Compound & Space group & Case & Functional & Result & measured \\
\hline
CaBeSiO4 & I-4 & - & DD-r2SCANH & calculated band gap E$_{g}$ 9.50 eV & - \\
tetragonal CdAg$_{2}$I$_{4}$ & I-42m & - & r2SCAN, of the electrons alone, at long wavelengths & refractive index anisotropy (Δn) 0.006; refractive index 2.122 & - \\
triclinic CsSbAsF$_{7}$ & P1 & - & PBE0 & formation energy -2.48 eV/atom & - \\
orthorhombic SnSmGe & Cmcm & - & a learned potential, at 300 K with vibrations, on a structure that the potential relaxed and DFT didn't & MLIP atomic volume at room temperature with phonon contributions 24.47 Å3/atom & - \\
rhombohedral Li$_{4}$SeBr$_{2}$ & R3m & - & r2SCAN+D4 & magnetization M 0.00 μB/atom & - \\
cubic TaBa$_{2}$TlO$_{6}$ & Fm-3m & - & hybrid DFT (HSE06) & magnetization M 0.00 μB/atom & - \\
orthorhombic Tl$_{3}$AsO$_{4}$ & Imm2 & - & r2SCAN+rVV10 & calculated minimum vertical gap between the valence and conduction bands 2.73 eV & - \\
YbRu2Ge2 & I4/mmm & - & DFT (r2SCAN) & crystallographic density D$_{x}$ 9.76 g/cm3; formation energy with respect to competing phases -89 meV atom⁻¹; E$_{coh}$ per atom 5.09 eV/atom; Fermi-level density of states 1.15 per eV per atom & - \\
AgAuBr2 & Pccm & - & HSE06+D3 & calculated minimum vertical gap between the valence and conduction bands 3.01 eV; crystallographic density D$_{x}$ 7.44 g/cm3 & - \\
BaPd2Ge2 & I4/mmm & wavelength: 633, thickness: 10 & DFT (PBEsol) & CIELAB b* 13; C* 13; flat-surface solar absorptance 43 %; daylight transmittance at a film thickness of 10 nm 39 %; spectral bandwidth of optical hyperbolicity 0.00 eV; reflectance difference between polarizations at 633 nm 1 points & - \\
cinnabar-type HgO & P3$_{1}$21 & - & rev-vdW-DF2 & crystallographic density D$_{x}$ 10.58 g/cm3; formation energy with respect to competing phases -361 meV atom⁻¹ & density 11.14 g/cm³ (trigonal) \\
rhombohedral RbGeCl$_{3}$ & R3c & - & r2SCAN+rVV10 & maximum electromechanical coupling coefficient k_t² 5.7 %; maximum longitudinal piezoelectric stress coefficient 0.35 C m⁻²; largest transverse piezoelectric stress coefficient e$_{31}$,f of a film clamped in plane 0.62 C m⁻²; maximum energy harvesting figure of merit e$_{31}$,f²/ε 4.0 GPa; piezoelectric d coefficient for hydrostatic loading 5.6 pC/N; algebraically smallest principal piezoelectric strain constant under a polar-axis field -19.4 pC/N & - \\